Calculated properties

| formula | system | functional | remark | O 1s binding energy (referenced to the vacuum level of the adsorbate-free surface, calibrated to one measured line) [eV] | XPS chemical shift of O 1s from the substrate component [eV] |
|---|---|---|---|---|---|
| hydroxylated α-cristobalite SiO$_2$(101) (single silanols, 4.9 OH/nm²) | surface O atom (bonded to Si, and to Si of the adsorbate; 0.4 Å below the adsorbate-free surface's top heavy atom) beside the adsorbed product of the step O-H* + SiMe3Cl → O-SiMe2Cl* + CH4, areal coverage of 0.61 per square nanometer | PBEsol ΔSCF on r2SCAN+rVV10 geometries | its lab check passed, but had no case like this; the product may have lower forms | 537.94 | 0.00 |